Calculated properties

At the r²SCAN+rVV10 level, glassy hafnium zirconium aluminum silicon oxynitride (Hf0.68Zr0.17Al0.1Si0.05O0.78N0.78) (remark: a learned potential made the glass) shows an isochoric specific heat capacity from harmonic phonons at 500 K of 0.342 J/g·K and an isochoric specific heat capacity from harmonic phonons at 600 K of 0.355 J/g·K.
According to r²SCAN+rVV10, glassy silicon lanthanum aluminum oxynitride (Si0.67La0.28Al0.05O1.357N0.318) (remark: a learned potential made the glass; this method failed its lab check; its conductivities tend to be low) has a thermal conductivity (Allen-Feldman, 300 K) of 0.693 W/m·K and a thermal diffusivity a (T = 300 K) of 0.362 mm²/s.